Computed values

Ge$_2$O$_7$Tl$_2$(001) surface in Imma
functional: r2SCAN
ionisation energy: 6.94 eV